First-principles data

Within DFT-r2SCAN, a (112̄1)-oriented LaPt₂B surface (P6₂22, #180) is found to have a surface energy σ of 1.33 J/m^2.
Within DFT-r2SCAN, a (202̄1)-oriented ScFe₆Ge₆ surface (P6/mmm, #191) is found to have a surface energy σ of 1.48 J/m^2.
Within r2SCAN+rVV10, the (100) surface of CaLaGa3S7 (Cmm2) is found to have a surface energy σ of 0.82 J/m^2.
a (111)-oriented Ag₃Au₂Sn surface (Fddd, #70) was studied in DFT-PBEsol, where its surface energy σ equals 0.91 J/m^2.
a (321)-oriented Fe₃Co₄Al surface (Im3̄m, #229) was studied in DFT-r2SCAN, where its surface energy σ equals 2.89 J/m^2.
The (010) surface of eta2-CuAl (C2/m) was studied in DFT-r2SCAN, where its surface energy σ equals 1.40 J/m^2.
The (210) surface of Ba2YReO6 (Fm-3m) was studied in DFT-r2SCAN, where its surface energy σ equals 1.28 J/m^2.
a (010)-oriented Y₃Ge₇ surface (Cmmm, #65) was studied in DFT-r2SCAN, where its surface energy σ equals 0.80 J/m^2.
a (101̄1)-oriented SrAlSi surface (P6̄m2, #187) was studied in DFT-PBEsol, where its surface energy σ equals 0.80 J/m^2.
a (001)-oriented Gd₄Co₃Ga₁₆ surface (P4/mmm, #123) was studied in DFT-r2SCAN, where its surface energy σ equals 1.10 J/m^2.
Within DFT-r2SCAN, a (0001)-oriented Sc₃PtCu₂ surface (P3̄m1, #164) is found to have a surface energy σ of 1.42 J/m^2.
Within r2SCAN+rVV10, a (101̄1)-oriented Ba₃AsP₂ surface (P6̄2m, #189) is found to have a surface energy σ of 0.71 J/m^2.
a (310)-oriented AgMgGaTe₃ surface (C222₁, #20) was studied in r2SCAN+rVV10, where its surface energy σ equals 0.42 J/m^2.
Within DFT-r2SCAN, the (10-11) surface of Bi6VO12 (R-3) is found to have a surface energy σ of 0.13 J/m^2.
a (101̄4)-oriented BaCu₄As₂ surface (R3̄m, #166) was studied in r2SCAN+rVV10, where its surface energy σ equals 0.87 J/m^2.
Within DFT-r2SCAN, a (100)-oriented V₂SiO₅ surface (P1̄, #2) is found to have a surface energy σ of 1.24 J/m^2.
The (103) surface of CuHgAuSiS4 (I-4) was studied in DFT-r2SCAN, where its surface energy σ equals 0.24 J/m^2.
Within DFT-r2SCAN, the (20-1) surface of Tl2Cu2ZrTe4 (C2/m) is found to have a surface energy σ of 0.18 J/m^2.
a (130)-oriented RbTbCdTe₃ surface (Cmcm, #63) was studied in r2SCAN+rVV10, where its surface energy σ equals 0.41 J/m^2.
Within DFT-r2SCAN, the (010) surface of Tm2Mo3Si4 (P21/c) is found to have a surface energy σ of 2.24 J/m^2.
a (113̄)-oriented Ca₂TbRuO₆ surface (P2₁/c, #14) was studied in DFT-r2SCAN, where its surface energy σ equals 1.28 J/m^2.
a (101̄1)-oriented Bi₃ScO₆ surface (R3̄, #148) was studied in r2SCAN+rVV10, where its surface energy σ equals 0.64 J/m^2.
Within r2SCAN+rVV10, a (401̄)-oriented Ta₅W surface (C2/m, #12) is found to have a surface energy σ of 3.22 J/m^2.
a (011̄5)-oriented ZnHfO₃ surface (R3̄c, #167) was studied in DFT-r2SCAN, where its surface energy σ equals 1.41 J/m^2.
Within DFT-r2SCAN, a (001)-oriented Ti₁₁O₁₈ surface (P1, #1) is found to have a surface energy σ of 1.22 J/m^2.
Within r2SCAN+rVV10, the (10-16) surface of Sc4SbS3 (P63/mmc) is found to have a surface energy σ of 1.12 J/m^2.
Within DFT-r2SCAN, a (011)-oriented ScPdZn surface (Cmcm, #63) is found to have a surface energy σ of 1.40 J/m^2.
Within DFT-r2SCAN, a (101̄)-oriented Zn₂Sn₂AsP₃ surface (C2, #5) is found to have a surface energy σ of 0.87 J/m^2.
Within DFT-r2SCAN, a (001)-oriented Mn₆Fe₂Co surface (Amm2, #38) is found to have a surface energy σ of 1.98 J/m^2.
a (111)-oriented L12 Ni₃Ge surface was studied in DFT-r2SCAN, where its surface energy σ equals 1.81 J/m^2.
a (001)-oriented Mn₅Ga₂Si surface (Cmcm, #63) was studied in DFT-r2SCAN, where its surface energy σ equals 1.44 J/m^2.
Within DFT-r2SCAN, the (100) surface of SrPtZn (Pnma) is found to have a surface energy σ of 0.86 J/m^2.